Computed values

Task: estimate the PET-MAD-S 1.6+D3(BJ) (machine-learned potential) result for HfO4Sn (space group Cmmm) (+2.4% [001] uniaxial strain).
Answer: energy relative to the unstrained cell 7.177 meV/atom and uniaxial stress, positive in tension 7.836 GPa

Task: estimate the PET-MAD-S 1.6 (machine-learned potential) result for ordered Sn0.25Si0.75C (space group Pmm2).
Answer: bulk modulus 192 GPa

Q: What does PET-OMAD-S (machine-learned potential) give for KNaSbNbO6 (space group F-43m) (+3% biaxial strain in the (110) plane)?
A: The volume is 12.9 Å³/atom.

Q: What does PBE give for neodymium monoselenide (space group Fm-3m) (at the lattice parameters of NdTe)?
A: The density of states within about 0.2 eV of the Fermi level is 2.825 states/eV per atom, the mean Fermi velocity is 0.779 10⁵ m/s, the spin polarisation near the Fermi level is 91.61 % and the largest spin moment on one atom is 3.373 μB.
When unstrained NdSe (cubic, Fm-3m) is measured, the ordered moment is 1.57 μB (for Nd, 4.2 K).

Task: estimate the AM05 result for pyrochlore lead pyrotantalate (at 6 gigapascals).
Answer: volume 13.4 Å³/atom

Q: What does r2SCAN give for SrPbTi2O6 (space group P4/mmm) (-3% uniaxial strain along [001]) (remark: doubtful)?
A: The electron effective mass is 0.69 m_e.

Task: estimate the PBE result for RbO3 (space group I4/mcm).
Answer: theoretical band gap 0.00 eV

Task: estimate the rev-vdW-DF2 result for an isolated sheet of tin monoselenide (at the lattice parameters of GeSe).
Answer: electron affinity 3.37 eV

Task: estimate the LDA result for Bi4IN (space group P3m1).
Answer: formation energy 0.17 eV/atom

Q: What does revPBE+D3 give for SSeSn (space group C2) (remark: doubtful: it includes the strain energy of another functional's geometry)?
A: The formation energy is -0.43 eV/atom.

Q: What does HSE03 give for Y2ScAlO6 (space group R-3)?
A: The theoretical band gap is 5.88 eV.

Q: What does PBE give for AgB2Fe3 (space group P6422)?
A: The theoretical gap between filled and empty bands at the mesh's k-points, which can be wider than the band gap (0 if under 0.1 eV) is 0.00 eV.

Q: What does PBE give for Al3C3Lu (space group P63/mmc) (remark: doubtful: it includes the strain energy of another functional's geometry)?
A: The formation energy is -0.36 eV/atom.

Task: estimate the r2SCAN result for CoMnNi3Pt3 (space group P-4m2) (biaxially strained by -2.25% in the (001) plane).
Answer: density of states within about 0.2 eV of the Fermi level 1.166 states/eV per atom, spin polarisation near the Fermi level 16.08 % and largest spin moment on one atom 3.557 μB

Task: estimate the PBEsol result for Ag3Cu3GaSb (space group R3m).
Answer: volume 15.9 Å³/atom

Q: What does PBE give for Ge3Ni6Si3Ti (space group P-6m2)?
A: The magnetic moment is 0.05 μB/atom.